Crystal  Symmetry  System  Functional  Result
PtSTe  F-43m  -  HSE06  computed minimum direct band gap 1.438 eV; polycrystalline shear modulus in the Voigt-Reuss-Hill approximation 26.16 GPa; Hill Young's modulus EH 67.01 GPa; second-order elastic constant C11 75.56 GPa; second-order elastic constant C12 38.65 GPa; second-order elastic constant C44 33.05 GPa
Ba2Mg4GaSn3  P-4m2  uniaxial strain ε = +0.5% along [001]  r2SCAN  V/N 28 Å³ per atom
Rh5Co  Cmmm  -  PBEsol  electronic density of states near the Fermi level (within about 0.2 eV) 1.521 states/eV per atom; near-EF spin polarization 12.67 %; largest local magnetic moment (spin contribution) 1.390 μ_B
Sc2Fe4SiGeC2  Amm2  -  r2SCAN  a 6.647 Å; cell length b 3.595 Å; c-axis length 10.25 Å; volumetric mass density 5.938 g/cm3; average nearest-neighbor distance 1.996 Å
Al2GaP2As  I4mm  -  LAK  electronic density of states near the Fermi level (within about 0.2 eV) 0.361 states/eV per atom
RaSr2PdO5  Immm  uniaxial strain ε = -0.8% along [010]  r2SCAN  V/N 16 Å³ per atom
HfTi3O8  Cm  -1% isotropic strain within the (100) plane  r2SCAN  V/N 12 Å³ per atom
Ta2Nb2C5  Cm  -2.4% biaxial strain in the (001) plane  r2SCAN  electronic density of states near the Fermi level (within about 0.2 eV) 0.352 states/eV per atom; ΔE vs. the undeformed cell 26.37 meV atom⁻¹; mean in-plane stress (negative in compression) -14.97 GPa